DFT results

Task: estimate the r²SCAN+rVV10 result for the ligand transfer F* + Htfac → tfac* + HF (tfac = trifluoroacetylacetonate), which hands tfac to a top Si atom (originally bonded to 3 O and 1 F) on α-cristobalite SiO2(101) with 4.9 F per nm² (1.63 nm² cell) (remark: not checked against measurements).
Answer: E_ads before reaction (negative = bound) -0.59 eV, reaction energy before product desorption, relative to the separated reactants 0.64 eV and E_rxn for the most stable form of the surface found, isolated reactants to isolated products 0.64 eV

Q: What does HSE06-D3(BJ)//r²SCAN+rVV10 give for the ligand transfer F* + SiCl3(CH3) → Cl* + SiFCl2(CH3), which hands Cl to a top Sn atom (originally bonded to 6 F) on SnF4(001) slab (surface unit cell of 1.65 nm²) (remark: r2SCAN+rVV10 missed its lab check on barriers)?
A: The E_a from the adsorbed state is 0.95 eV, the saddle-point energy relative to the separated reactants is 0.59 eV, the E_TS − E_products(ads) is 1.87 eV and the E_a,overall (largest rise from any state to a later one, incl. desorption) is 0.95 eV.